First-principles data

NaPb2IO6 (space group P21/c), (100) surface, ending in half a plane of Na over O, from the bulk band edges
functional: r²SCAN
electron affinity: 1.66 eV

CaRu2O6 (0001) surface (space group P-31m, no. 162), terminated by half a layer of Ca over 3 O, from the bulk band edges
functional: HSE06
electron affinity: 5.31 eV

ScGa7N8 (space group Cm), (021) surface, ending in ScGa3N4 over Ga4N4, from the bulk band edges
functional: HSE06
electron affinity: 2.17 eV

KLiBeF4 (space group P63), (10-10) surface, ending in F over 2 K, from the bulk band edges
functional: r²SCAN
electron affinity: 0.18 eV

RbCrI3 (110) surface (space group C2/c, no. 15), terminated by RbI over Rb, from the bulk band edges
functional: r²SCAN+U+rVV10
electron affinity: 3.56 eV

Ag3(NO3)2(N3) (space group Cmc21, no. 36), (100) face, terminated by O over Ag, from the bulk band edges
functional: HSE06
electron affinity: 3.46 eV

YMoN3 (001) surface (space group C2/c, no. 15), terminated by N over 2 N, from the bulk band edges
functional: HSE06
electron affinity: 3.55 eV

scheelite-type AgTcO4 (213) surface (space group I41/a, no. 88), terminated by O over O, AgO2 and Tc, from the bulk band edges
functional: HSE06
electron affinity: 5.37 eV